A surface Hf atom (bonded to 4 O, and to 2 Cl of the adsorbate; 0.8 Å below the adsorbate-free surface's top heavy atom) beside intact adsorbed ZrCl4 on bare monoclinic HfO2(001) (coverage 0.95 per nm²) was studied in PBEsol ΔSCF on r²SCAN+rVV10 geometries (remark: its lab check passed, but had no case like this; the surface is metastable, as it has a lower form; partly dissociated, with a bond stretched by over 18%; its calibration, in a metal, may not carry over; a bond of the surface opens; less sure for a transition metal in a compound), where its Hf 4f7/2 core-level binding energy (CLBE, from the surface's pre-adsorption vacuum level, aligned to one measured peak) equals 22.04 eV.